Computed values

Calculations on hcp Cr (P63/mmc) with r2SCAN (remark: doubtful: it includes the strain energy of another functional's geometry) yield a structural energy difference ΔE relative to the bcc phase of 485.2 meV per atom.

With PET-OMat-S (machine-learned potential), we obtain for bcc molybdenum (Fmmm input geometry) a structural energy difference ΔE relative to the bcc phase of -0.29 meV per atom.

Calculations on hcp columbium (P6_3/mmc) with LDA (remark: doubtful: it includes the strain energy of another functional's geometry) yield a structural energy difference ΔE relative to the bcc phase of 320.9 meV per atom.

With PET-OMat-S (machine-learned potential), we obtain for elemental potassium (K) (R-3m) a structural energy difference ΔE relative to the bcc phase of -0.73 meV per atom.

Calculations on alpha-titanium with PET-OMat-S (machine-learned potential) yield a structural energy difference ΔE relative to the bcc phase of -101.4 meV per atom.

Calculations on alpha-zirconium (P6_3/mmc) with EAM (force field) yield a structural energy difference ΔE relative to the bcc phase of -51.71 meV per atom.